DFT results

When AlGaIn2P4 in P3m1 is calculated with DFT (PBEsol), the lowest ω_opt(Γ) (< 0 if imaginary) is 44.56 1/cm.
When CdO4Zn3 in R3m is calculated with DFT (PBEsol), the Hill-averaged shear modulus G_H is 30.23 GPa, the polycrystalline Young's modulus (Hill) is 84.17 GPa, the c11 is 178.3 GPa, the c12 is 101.7 GPa, the c13 is 97.33 GPa and the c33 is 228.2 GPa.